mercury lead bromide (HgPb₂Br₄) [No. 12], (1 1 0) slab, 8.4 Å thick / HSE06 / electron affinity: 3.11 eV
MoCs₂OF₅, (100)-oriented film, slab thickness ca. 10 Å, Miller indices {110} referred to the underlying cubic lattice / HSE12 / electron affinity: 2.94 eV
ruthenium thallium fluoride (RuTlF₆) [No. 166], (112̄0) slab, 11.5 Å thick / LDA / electron affinity: 7.26 eV
ordered InAs₀.₅Sb₀.₅(1 1 0) slab [No. 26], 3.9 Å thick / r²SCAN / electron affinity: 3.58 eV
ordered AlP₀.₈Sb₀.₂(0 1 0) slab [No. 8], 7.9 Å thick / EV93 / electron affinity: 3.84 eV
cesium thallium iodide (CsTl₄I₅) [No. 71], (1 0 0) slab, 9.9 Å thick / GAM / electron affinity: 2.33 eV
strontium zinc oxide (Sr₂Zn₃O₅) [No. 71], (0 1 0) slab, 4.2 Å thick / r²SCAN / electron affinity: 2.69 eV
CdI2-type VBr₂ [No. 164], two-dimensional structure, 4L / r²SCAN+D3(BJ) (remark: not the ground state) / electron affinity: 3.04 eV
CsO₄Br(0 0 1) slab [No. 141], 14.8 Å thick / HSE06 / electron affinity: 2.67 eV
InSe2, neutral Se vacancy (next to 3 In) in a sheet, 24-atom cell / MS0 (remark: doubtful) / electron affinity: 6.06 eV
Ag₃SiTe₄(1 0 0) slab [No. 121], 12.3 Å thick / r²SCAN / electron affinity: 4.58 eV
Pb6Se5Te [C2/m], (010) surface, 13.1 Å film / HSE06 / electron affinity: 3.46 eV
Cs3TaO4 [I-42m], (100) surface, 12.2 Å film / GGA-PBEsol / electron affinity: 1.55 eV
MgPb4Se5 [C2/m], (010) surface, 8.4 Å film / GGA-PBEsol / electron affinity: 3.74 eV
Hf₃S₂SeTe₃, neutral missing Se atom in a sheet, supercell size: 36 atoms / HSE06 (remark: doubtful: the k-mesh, or the interpolation on it, may be too coarse) / electron affinity: 4.39 eV
Pb2SnS2Te [P-3m1], (11-20) surface, 8.5 Å film / GGA-PBEsol / electron affinity: 3.61 eV